Simulation summary

| crystal | symmetry | case | functional | calculated Kane parameter Ep for the transition across the lowest direct bandgap [eV] |
|---|---|---|---|---|
| SrPb₂PF₁₁ | P1, No. 1 | gap: HSE06, wavelength: 589, thickness: 500 | r2SCAN+rVV10 | 1.09 |